DFT results

[PBE] cubic LiCaIrH₆ (space group F-43m), Cd atom occupying a Li lattice site, on 1 of 4 sublattice sites: a-axis length = 7.050 angstrom, average of the 12 shortest interatomic distances from the doping site = 2.623 angstrom, change in average atomic volume = 0.966 %
[PBEsol] tetragonal HfSnGe₂O₈ (space group I-4), F atom occupying an O lattice site (2-fold site), 12.5% F-doped: a-axis length = 4.935 angstrom, lattice parameter c = 10.94 angstrom, average distance from the impurity site to its closest neighbour = 2.079 angstrom, change in average atomic volume = 7.178 %
[r2SCAN] Cd2Sn2AsP3 (space group C2), Se substituting for P (site 1 of 2), 16.7% Se: a-axis length = 13.34 angstrom, length of lattice vector b = 6.043 angstrom, lattice parameter c = 6.040 angstrom, average of the 4 shortest interatomic distances from the doping site = 2.740 angstrom, change in average atomic volume = 3.634 %
[PBEsol] PtAs2 (space group Pa-3): a-axis length = 5.981 angstrom, calculated density = 10.71 g/cm3, average distance from each atom to its closest neighbor = 2.447 angstrom, mean interatomic distance between platinum and its 6 nearest neighbouring atoms = 2.495 angstrom [measured: a = 5.95 Å (C2 (pyrite type), diffraction), density = 10.778 g/cm³ (pyrite, 298 K, X-ray diffraction)]
[r2SCAN] Cd3BeS2Se2 (space group Cmm2), In substituting for Be, 1 in 4: a-axis length = 8.206 angstrom, length of lattice vector b = 8.287 angstrom, lattice parameter c = 5.825 angstrom, average of the 4 shortest interatomic distances from the doping site = 2.631 angstrom, change in average atomic volume = 4.258 %
[r²SCAN+D3(BJ)] 10H-lead diiodide: a-axis length = 4.582 angstrom, lattice parameter c = 35.44 angstrom, calculated density = 5.939 g/cm3, average distance from each atom to its closest neighbor = 3.242 angstrom, average interlayer spacing = 7.089 angstrom [measured: PbI2 (P-3m1): density = 6.2 g/cm³ (300 K)]
[PBEsol] In5Al3P4As4 (space group P1): a-axis length = 4.114 angstrom, length of lattice vector b = 9.187 angstrom, lattice parameter c = 10.91 angstrom
[PBEsol] Ba2ZnSb2 (space group C2/c), Au substituting for Zn, 1 in 6: a-axis length = 9.926 angstrom, length of lattice vector b = 14.09 angstrom, lattice parameter c = 6.928 angstrom, average of the 4 shortest interatomic distances from the doping site = 2.824 angstrom, change in average atomic volume = 0.307 %
[PBE] orthorhombic copper gallium disulfide (space group Pmn2₁): a-axis length = 3.827 angstrom, length of lattice vector b = 7.577 angstrom, lattice parameter c = 5.361 angstrom, calculated density = 4.217 g/cm3, average distance from each atom to its closest neighbor = 2.274 angstrom, minimum interatomic distance = 2.223 angstrom [measured: CuGaS2 (chalcopyrite, I-42d): density = 4.35 g/cm³]
[PBEsol] YSc7N8 (space group C2/m), O substituting for N (site 3 of 4), 6.25% O: a-axis length = 20.92 angstrom, length of lattice vector b = 3.193 angstrom, lattice parameter c = 5.528 angstrom, average of the 6 shortest interatomic distances from the doping site = 2.303 angstrom, change in average atomic volume = -0.322 %
[PBE] trigonal CaZn₂AsBi (space group P3m1): a-axis length = 4.397 angstrom, lattice parameter c = 7.365 angstrom
[PBEsol] trigonal Ti₂TaWN₄ (space group P3m1), B atom occupying a N lattice site (next to 3 Ti and 3 W), on 1 of 16 sublattice sites: a-axis length = 2.887 angstrom, lattice parameter c = 11.12 angstrom, average of the 6 shortest interatomic distances from the doping site = 2.190 angstrom, change in average atomic volume = 1.016 %
[PBEsol] monoclinic ordered Na₀.₅Li₀.₅YSe₂ (space group C2/m): a-axis length = 13.46 angstrom, length of lattice vector b = 4.051 angstrom, lattice parameter c = 7.016 angstrom
[PBEsol] WMoSi4 (space group C2/m): a-axis length = 8.447 angstrom, length of lattice vector b = 3.196 angstrom, lattice parameter c = 6.392 angstrom, β angle of the conventional unit cell = 112.2 degrees
[r²SCAN+D3(BJ)] W3MoTe8 (space group Pmm2): a-axis length = 3.537 angstrom, length of lattice vector b = 14.12 angstrom, lattice parameter c = 6.126 angstrom
[PBEsol] Ga3As2Sb (space group Cc): a-axis length = 12.32 angstrom, length of lattice vector b = 7.112 angstrom, lattice parameter c = 7.911 angstrom, calculated density = 5.383 g/cm3, average distance from each atom to its closest neighbor = 2.489 angstrom, β angle of the conventional unit cell = 121.1 degrees
[PBEsol] monoclinic NiAuSn₆Bi₂ (space group C2): a-axis length = 6.485 angstrom, length of lattice vector b = 11.75 angstrom, lattice parameter c = 6.466 angstrom, β angle of the conventional unit cell = 90.06 degrees
[PBE] trigonal Pd₃CuSn₄ (space group P-3m1): a-axis length = 4.100 angstrom, lattice parameter c = 11.17 angstrom, calculated density = 8.758 g/cm3, average distance from each atom to its closest neighbor = 2.735 angstrom, minimum interatomic distance = 2.710 angstrom
[r2SCAN] orthorhombic In₂Ga₄P₃Sb₃ (space group Pmm2): a-axis length = 4.172 angstrom, length of lattice vector b = 12.78 angstrom, lattice parameter c = 5.871 angstrom
[r²SCAN+D3(BJ)] rhombohedral bismuth trisulfide (space group R-3m): a-axis length = 4.014 angstrom, lattice parameter c = 28.04 angstrom, calculated density = 6.546 g/cm3, average distance from each atom to its closest neighbor = 2.773 angstrom, average interlayer spacing = 9.346 angstrom [measured: Bi2S3 (bismuthinite, Pnma): density = 6.78 g/cm³ (natural mineral)]
[PBEsol] monoclinic CoZn₃O₄ (space group Pm), Mg atom occupying a Zn lattice site (site 3 of 3), on 1 of 12 sublattice sites: a-axis length = 5.206 angstrom, length of lattice vector b = 3.210 angstrom, lattice parameter c = 5.592 angstrom, average of the 4 shortest interatomic distances from the doping site = 1.970 angstrom, change in average atomic volume = 0.071 %
[PBEsol] rhombohedral ordered Sr₀.₅Ca₀.₅ZrAl₄ (space group R3m), Nb atom occupying a Zr lattice site (next to 12 Al, 1 Ca and 3 Zr), on 1 of 8 sublattice sites: a-axis length = 5.423 angstrom, lattice parameter c = 27.14 angstrom, average of the 16 shortest interatomic distances from the doping site = 3.153 angstrom, change in average atomic volume = -0.676 %
[PBEsol] tetragonal Hf₂TiC₂O (space group I4/mmm): a-axis length = 3.202 angstrom, lattice parameter c = 13.30 angstrom, calculated density = 10.83 g/cm3, average distance from each atom to its closest neighbor = 2.169 angstrom, minimum interatomic distance = 2.131 angstrom
[PBE] AlNi (space group R-3m): a-axis length = 2.728 angstrom, lattice parameter c = 11.73 angstrom, calculated density = 5.646 g/cm3, average distance from each atom to its closest neighbor = 2.511 angstrom, mean interatomic distance between nickel and its 12 nearest neighbouring atoms = 2.619 angstrom [measured: AlNi (Pm-3m): density = 5850 kg/m³]